First-principles data

When neutral interstitial boron (B_i) in TiNi [#11] (Ti-rich chemical potentials, 24 atoms per supercell, biaxial ε∥ = -1.5% in (010)) is calculated with r²SCAN (remark: doubtful: it includes the strain energy of another functional's geometry), the defect formation enthalpy ΔHf is -0.17 eV.